Calculated properties

rhombohedral InAlO3 (indium aluminum oxide) (R3c, rhombohedral), (11-20) face, thickness t = 10.3 Å by DFT-PBEsol → ionization energy 6.65 eV